Computed values

At the hybrid DFT (HSE06) level, TaZrBaKO₆ [#129] shows a calculated smallest direct band-gap energy Eg,dir of 4.21 eV.